H diffusion along the (11-24)[1-100] symmetric tilt grain boundary in hcp Ru; r2SCAN (remark: this method missed its lab check); ΔE for moving the solute from its most stable bulk Ru site to the segregation site (negative = downhill) -0.40 eV